DFT results

At the DFT-HSE06 level, Al3CrMg2S8 [#166] shows a calculated band gap of 3.05 eV.

At the DFT-r2SCAN level, Hf9Mo4Ni [P63/mmc] (remark: metallic, and in good metals electrons carry most of the heat) shows a bulk over shear modulus of 2.71, a longitudinal sound speed of 4.23 km/s, a transverse sound speed of 2.10 km/s, a mean sound speed of 2.36 km/s, a Debye temperature of 260 K and a minimum lattice thermal conductivity of 0.65 W/(m K).

According to DFT-r2SCAN, CdK2O7P2 [#15] has a distance to the next valence band of 0.00 eV.

At the r2SCAN+rVV10 level, MgSn2Bi [P21/m] shows an electrons per atom (filled shells, Sn 5s) of 1.6, a band centre from the Fermi level (filled shells, Sn 5s) of -6.93 eV, an electrons per atom (filled shells, Sn 5p) of 2.5, an electrons per atom (filled shells, Bi 6s) of 1.9, a band centre from the Fermi level (filled shells, Bi 6s) of -11.04 eV and an electrons per atom (filled shells, Bi 6p) of 4.0.

At the DFT-r2SCAN level, Ga3Ti4V [#140] shows an energy of formation of -0.49 eV per atom.

According to DFT-r2SCAN, O12Te3W [#3] has a distance to the next valence band of 0.02 eV.

At the DFT-r2SCAN level, MnNb2Ta [#123] shows a permittivity at 633 nm (ε1) of -6.5 and a permittivity at 633 nm (ε2) of 22.

At the DFT-r2SCAN level, TiNbMn [I4mm] shows a unscreened plasma energy of free electrons of 4.77 eV, a least unscreened plasma energy over polarisations of 3.94 eV, a lowest plasmon of 10.57 eV, a sunlight absorbed by an opaque piece of 39 %, a daylight through a 10 nm film of 10 % and a width of hyperbolic range of 0.00 eV.

At the DFT-r2SCAN level, IrO7Sr3Ti [#107] shows a net moment of 0.08 μB per atom.

According to r2SCAN+rVV10, Cl6InPdRb [#149] has a distance to the next valence band of its spin of 0.00 eV.

According to r2SCAN shifted to the HSE06 gap, O3PrRh [#62] (remark: 4f levels left out) has a calculated onset above band gap of 0.26 eV, an onset of direct absorption at 10 per μm of 2.75 eV, a direct absorption at 589 nm of 0.00 per μm and an efficiency of an ideal solar cell 0.5 μm thick by direct absorption of 12.5 %.

According to r2SCAN+rVV10, CH3NH3SnBr3 [#6] has an electrons per atom (filled shells, N 2p) of 3.6, a band centre from the valence band top (filled shells, N 2p) of -10.26 eV, an electrons per atom (filled shells, H 1s) of 0.5, a band centre from the valence band top (filled shells, H 1s) of -8.15 eV, an electrons per atom (filled shells, Sn 5s) of 1.9 and a band centre from the valence band top (filled shells, Sn 5s) of -6.30 eV.